compound; symmetry; case; theory; remark; result; expt.
Hf3Pt4Sb4; P-43m; -; r²SCAN; -; "theoretical density 11.84 g/cm3; energy above the convex hull of competing phases 35 meV atom⁻¹; cohesive energy (E_coh) 5.65 eV/atom"; -
lithium cadmium oxide (Li4CdO3); I-4m2, #119; -; r2SCAN+rVV10; -; "theoretical density 3.95 g/cm3; energy above the convex hull of competing phases 33 meV atom⁻¹; cohesive energy (E_coh) 3.84 eV/atom"; -
T2 phase W5SiB2; -; -; r²SCAN; -; rms Fermi velocity 4.98 10⁵ m/s; -
Al12 O21 Sr8 Te2; Pm, #6; -; r²SCAN; -; energy above the convex hull of competing phases 50 meV atom⁻¹; -
palladium aluminum germanide (Pd2Al3Ge4); I4/mmm, #139; -; PBEsol; -; formation energy per atom -0.27 eV/atom; -
molybdomenite (PbSeO3); -; -; HSE06, on the structure from r2SCAN; -; ε∞ (HSE06) 4.12; -
lithium zinc oxide (Li2ZnO2); P-4m2, #115; -; HSE06; -; calculated Eg 4.44 eV; -
Cs4AuCl3; P4/mmm; -; r2SCAN+rVV10; -; formation energy per atom -1.83 eV/atom; -
Hf1 Li1 N1 Se1; Pmmn, #59; -; HSE06; -; calculated Eg 2.58 eV; -
I1 P1 Zr1; Pmmn, #59; -; rev-vdW-DF2; -; "theoretical density 4.75 g/cm3; energy above the convex hull of competing phases 143 meV atom⁻¹"; -
NaBi3O4I2; Amm2; -; HSE06; -; calculated Eg 2.68 eV; -
MgGa2I4; C2/m; -; r2SCAN+rVV10; without LO-TO splitting; ω_max(Γ) 220 cm⁻¹; -
strontium zirconium selenide (SrZrSe2); P4/mmm, #123; wavelength: 633, thickness: 10; PBEsol; -; "633 nm reflectivity contrast between light polarizations 41 points; average C_abs/V of a small sphere in water (λ = 400–700 nm) 18.6 μm² per μm³; average C_abs/V of a small sphere in water (λ = 700–1350 nm) 21.2 μm² per μm³; imaginary part of the interband dielectric function averaged over 800–2500 nm 5.7"; -
SnF2; C2/c; -; r²SCAN; -; formation energy per atom -2.42 eV/atom; SnF2 (monoclinic, C2/c): formation enthalpy -2.24 eV/atom
intermetallic HfNiGa; P-62m, #189; -; r²SCAN; -; formation energy per atom -0.67 eV/atom; -
alpha-CuGaO2; -; -; HSE06; -; net magnetic moment μ 0.00 μB per atom; -